DFT results

compound; case; method; remark; result
selenium substituting for arsenic at the Ag(110)/GaAs(110) interface; 2.2×10¹⁴ per cm²; r2SCAN; "a lone dopant may differ; an idealized interface; this method failed its lab check on Si and Ge"; shift of the electron barrier (doped less clean) -0.02 eV
Mo₀.₅W₀.₅S₂/PtTeSe van der Waals heterostructure; -; HSE06 with r2SCAN's spin-orbit shift; -; "computed lower sheet's gap 1.131 eV; computed upper sheet's gap 2.051 eV"
a-Si₀.₉Lu₀.₁O₁.₉₅/Si gate stack; -; dielectric-dependent PBE0; "a learned potential made the glass; this method failed its lab check"; computed insulator gap 8.909 eV
tetragonal FeNi(001) on HfO₂(010) (Pbca); -; r2SCAN+rVV10; this method failed a lab check: work of separation; work of separation 2.31 J/m²
C2/c ZrMo2O8(20-1) on R-3m CdCl2(0001); -; r2SCAN+rVV10; -; "work of separation 0.18 J/m²; shortest distance across 2.93 Å; interface dipole 0.10 eV"
Sc(0001)/Ti-terminated Ti₅Si₃(0001) (Mn5Si3 type); -; r2SCAN+rVV10; -; "work of separation 2.89 J/m²; work of adhesion (at most twice the metal's surface energy) 2.89 J/m²; contact angle 22 degrees; spacing 1.56 Å"
B2 TiTc(110) on orthorhombic FeP₂(010); -; r2SCAN+rVV10; -; "shortest distance across 2.24 Å; interface dipole -0.62 eV"
hexagonal CaIn₂P₂(10-10)/tetragonal AlInAs₂(100) [zincblende (110)] heterojunction; -; r2SCAN+rVV10 with HSE06 band edges; -; "valence offset (film less substrate) 0.93 eV; conduction offset (film less substrate) 0.68 eV"